{"compound": "AlClI* → AlI* + Cl* on Al/Sc-terminated Al3Sc(111)", "method": "r²SCAN+rVV10//rev-vdW-DF2", "remark": "the same calculation in rev-vdW-DF2 missed its lab check", "activation barrier from the adsorbed reactant [eV]": 0.23}
{"compound": "MgAl2O4 glass", "system": "reaction Mg-O + H2O → Mg-OH + H-O of one molecule with one Mg-O bond, at one 2.05 Å bond picked as typical, with the attacked Mg bonded to 5 O, and the leaving O to 3 Al and 1 Mg at angles of 96°, 111° and 114° to the bond, with the molecule beside it, before it reacts", "method": "r²SCAN+rVV10", "remark": "a learned potential made the glass; other bonds change too", "Bader charge of the attacked Mg [e]": 1.68, "Bader charge of the leaving O [e]": -1.61, "Bader charge of the molecule's O [e]": -1.43, "Bader charge of the transferred H [e]": 0.64}
{"compound": "aqueous [Cu(CHN4)(H2O)4]⁺", "system": "square pyramidal, doublet, ligand bound by 1 ring N; ligand, in any protonation state: tetrazolate", "method": "ωB97M-V/SMD//B3LYP-D4 with no outer waters", "HOMO energy [eV]": -10.539, "LUMO energy (may be a diffuse state) [eV]": -1.044, "continuum solvation energy [kJ/mol]": -368.2, "dipole moment (about the center of mass) [D]": 15.10}
{"compound": "Si DB backed by three C atoms near the interface of SiO2 with the polar faces of 4H-SiC, interface model 3", "system": "0.6 Å into the 4H-SiC from interface 1, the Si face, (0001), of 4H-SiC against SiO2, total charge 0, reaction: Si• + H2 → Si-H + H", "method": "DFT-r2SCAN", "remark": "one path at one site in one model; the released atom ends up bonded, not free; the same calculation in HSE06 missed its lab check", "reverse barrier [eV]": 2.16}
{"compound": "HF on Si(111) terminated by one H atom per surface Si atom", "system": "adsorbed without dissociation, 0.87/nm²", "method": "r²SCAN+rVV10", "net Bader charge on the adsorbate [e]": -0.04, "vacuum level shift on adsorption [eV]": 0.32}
{"compound": "gaseous CH2=C=O", "system": "name: ketene", "method": "binary-encounter-Bethe (BEB) theory on Hartree-Fock orbitals with an ωB97M-V threshold", "remark": "not checked against measurements", "electron-impact ionization rate coefficient (Maxwellian electrons, kT = 2 eV) [m³/s]": 1.3e-16, "electron-impact ionization rate coefficient (Maxwellian electrons, kT = 3 eV) [m³/s]": 9.5e-16, "electron-impact ionization rate coefficient (Maxwellian electrons, kT = 5 eV) [m³/s]": 5.9e-15, "electron-impact ionization rate coefficient (Maxwellian electrons, kT = 10 eV) [m³/s]": 3.1e-14}
{"compound": "La3Ni2B2N3", "space_group": "I4/mmm, No. 139", "system": "at the r2SCAN equilibrium geometry", "method": "r²SCAN + SOC", "mean Fermi velocity [×10⁵ m/s]": 5.35}
{"compound": "gas-phase reaction Cu(nacnac)(SMe2) → Cu(nacnac) + Me2S", "system": "nacnac: N,N'-dimethyl-2,4-pentanediiminato", "method": "a collision-limit estimate on ωB97M-V//PBE0-D3(BJ)", "remark": "not checked against measurements", "log10 of an upper bound on the high-pressure rate constant in s⁻¹ (200 °C)": 8.0, "log10 of an upper bound on the high-pressure rate constant in s⁻¹ (300 °C)": 9.8, "log10 of an upper bound on the high-pressure rate constant in s⁻¹ (400 °C)": 11.0}
{"compound": "Pt(110) substrate with a pseudomorphic Cu coating", "method": "rev-vdW-DF2", "remark": "the same calculation in r2SCAN+rVV10 missed its lab check on wetting", "energy per atom to add monolayer 1 from the unstrained bulk metal (negative if it wets) [eV]": -0.53, "energy per atom to add monolayer 2 from the unstrained bulk metal [eV]": 0.19, "change in surface energy from the first monolayer, against the bulk metal [J/m²]": -0.77, "binding energy per atom of the first monolayer against free atoms (positive if bound) [eV]": 4.13, "energy per atom to bury the first monolayer under the substrate's top layer [eV]": 0.33}
{"compound": "gas-phase dissociative ionization e⁻ + SnH2Et2 → SnH2Et + C2H5⁺ + 2 e⁻", "method": "PBE0-D3(BJ)//ωB97X-D3(BJ)", "remark": "not checked against measurements", "thermochemical threshold energy at 0 K [eV]": 10.78}
{"compound": "rutile TiO2 codoped with 4 Al_Ti and 4 Ta_Ti per 8 f.u.", "system": "lowest arrangement found, stress-free, space group P-421m, the ideal rutile cell's axes a ≤ b, single domain at 0 K and fixed strain", "method": "DFT-PBEsol", "remark": "the same calculation in r2SCAN+rVV10 missed its lab check; undoped rutile TiO2 comes out much too soft", "mean static permittivity": 28.0, "static permittivity along a": 32.7, "static permittivity along b": 32.7, "static permittivity along c": 18.7}
{"compound": "VSi2", "space_group": "P6222, No. 180", "system": "V lattice sites left vacant at random, concentration 17% on the vanadium sublattice, 5.8 per 100 sites overall", "method": "DFT-PBEsol", "density [g/cm³]": 4.41, "volume change from the perfect crystal with as many sites (uncertain by 0.5 points or more) [%]": -1.2}
{"compound": "4H-SiC", "space_group": "P63mc", "system": "N on C's site next to interstitial H, 4H polytype, charge +1, spin 1/2, on the quasi-cubic site of C, about Cs symmetry", "method": "PBEsol on HSE06 geometries", "remark": "this charge is never the stable one", "net spin on all the C atoms [electrons]": 0.38, "net spin on all the H atoms [electrons]": 0.40, "net spin on all the N atoms [electrons]": 0.02, "net spin on all the Si atoms [electrons]": 0.20}
{"compound": "dissociation of an isolated CrOF3 molecule into CrF3 and O⁻ upon capture of a free electron", "method": "CCSD(T)//ωB97X-D3(BJ)", "remark": "not checked against measurements; some of this molecule's thresholds have a large triples correction", "thermochemical threshold energy at 0 K [eV]": 2.73}
{"compound": "monoclinic HfO2", "system": "N–N complex (NO–NO), charge +1, spin 1/2, on the O site with 3 Hf at a mean 2.08 Å and the O site with 3 Hf at a mean 2.08 Å, about C1 symmetry, nucleus: N with 1 N at 1.36 Å and 2 Hf at 2.10 to 2.19 Å, part of the defect and with the most spin", "method": "r²SCAN on HSE06 geometries", "quadrupole coupling eQVzz/h of ¹⁴N [MHz]": -4.55, "net spin on the atom (in its Voronoi cell) [electrons]": 0.596}
{"compound": "W native oxide, modeled as a-WO3 with 4.1 OH/nm²", "system": "reaction O-H* + MoF6 → O-MoF5* + HF, simulation cell cross-section 1.46 nm²", "method": "HSE06-D3(BJ)//r²SCAN+rVV10", "remark": "r2SCAN+rVV10 missed its lab check on barriers; one patch of a glass that a learned potential made", "activation barrier (from the adsorbed state) [eV]": 0.89, "transition-state energy (relative to the separated reactants) [eV]": 0.44}
{"compound": "amorphous InGaZnO_x (In/Ga/Zn molar ratio 2/2/1)", "system": "O atom (bonded to 2 In and 1 Ga; 3.92 Å from the defect) at interstitial H (charge -1; as H on metal; nearest metals In at 1.9 Å, In at 2.0 Å, Zn at 2.5 Å, Ga at 2.7 Å and Zn at 3.1 Å)", "method": "HSE06 on r²SCAN geometries", "remark": "such values missed their lab check; a learned potential made the glass; usually not the lowest form at this charge; includes a lasting rearrangement of the glass", "quadrupole coupling C_Q of ¹⁷O [MHz]": 4.49}
{"compound": "gaseous SbCl", "system": "name: antimony monochloride", "method": "r²SCAN-D4//ωB97X-D3(BJ)", "remark": "not checked against measurements", "vertical ionization energy [eV]": 8.52, "adiabatic ionization energy [eV]": 8.47, "vertical electron affinity [eV]": 1.32, "adiabatic electron affinity [eV]": 1.46, "anion vertical detachment energy [eV]": 1.52}
{"compound": "CH2F2/α-Al2O3(0001) adsorption system, bare surface", "system": "adsorbed without dissociation, 0.73/nm²", "method": "r²SCAN+rVV10", "shortest bond from adsorbate F to surface Al [Å]": 1.91, "largest change in C-F bond length on adsorption [Å]": 0.107, "largest change in C-H bond length on adsorption [Å]": -0.005}
{"compound": "Al on Ti's site in a stack of monoclinic ZrO2(010) between TiN(001) electrodes", "system": "interface 1, first electrode layer from the oxide, 5 nitrogen and 1 oxygen neighbours, N = 9.2×10¹³ cm⁻²", "method": "DFT-HSE06", "remark": "one site in one model", "Bader charge of the Al atom [e]": 2.54}
{"compound": "a-InGaZnO4 model prepared by cooling at 270 K/ps", "system": "Zn atom (bonded to 3 O; to 4 O without the defect; 2.18 Å from the defect) at an O vacancy holding two H (charge +2; as one H on metal and a hydroxyl; the missing O was bonded to 2 In, 1 Ga and 1 Zn; nearest metals Ga at 1.7 Å, Zn at 2.2 Å, In at 2.3 Å, In at 2.3 Å and In at 3.7 Å)", "method": "LAK on r²SCAN geometries", "remark": "such values missed their lab check; a learned potential made the glass", "quadrupole coupling C_Q of ⁶⁷Zn [MHz]": 47.6}
{"compound": "amorphous MoO3 with 4.1 OH per nm² (a model of molybdenum's native oxide) versus amorphous SiO2 with 4.1 OH per nm²", "system": "initial uptake of bis(cyclopentadienyl)dihydridomolybdenum with no inhibitor, precursor at 10 Pa", "method": "transition-state theory on optB88-vdW//r²SCAN+rVV10 (no better than guessing on published processes)", "remark": "r2SCAN+rVV10 missed its lab check on sticking probabilities; first steps on ideal surfaces, not a film's selectivity; one patch of a glass that a learned potential made; the limits are for a further step that takes 1 s or no time; the slab has a lower form; this approach missed its lab check on selectivity; uptake on SiO2 may be too high; uptake on oxidised Mo is rough", "lower limit of log10 of the uptake rate on oxidised Mo over that on SiO2 (150 °C)": 0.0, "lower limit of log10 of the uptake rate on oxidised Mo over that on SiO2 (250 °C)": -7.9, "lower limit of log10 of the uptake rate on oxidised Mo over that on SiO2 (350 °C)": -7.1, "upper limit of log10 of the uptake rate on oxidised Mo over that on SiO2 (150 °C)": 2.9, "upper limit of log10 of the uptake rate on oxidised Mo over that on SiO2 (250 °C)": 3.2, "upper limit of log10 of the uptake rate on oxidised Mo over that on SiO2 (350 °C)": 3.4}
{"compound": "Ruddlesden–Popper (RP) compound Sr3Ti2O7", "system": "(001) film clamped to the lattice of SrRuO3, space group I4/mmm, the ideal Ruddlesden-Popper cell's axes a ≤ b", "method": "r²SCAN+rVV10", "remark": "this method missed its lab check; r2SCAN+rVV10 missed a lab check of how strain shifts anatase's soft mode", "soft-mode frequency along a [cm-1]": 87, "soft-mode frequency along b [cm-1]": 87, "soft-mode frequency along c [cm-1]": 199, "soft-mode share of the ionic permittivity along a": 0.41, "soft-mode share of the ionic permittivity along b": 0.41, "soft-mode share of the ionic permittivity along c": 0.30}
{"compound": "Ga-substituted wurtzite AlN (8.33% cation-site substitution)", "system": "0 GPa, Al44Ga4N48 quasirandom supercell, single configuration", "method": "DFT-PBEsol", "static permittivity perpendicular to c (at fixed strain)": 8.39, "static permittivity along c (at fixed strain)": 9.87}